Simulation summary

- BaGeRuO5 (C2/c, monoclinic): DFT-HSE06 calculated smallest direct gap 2.06 eV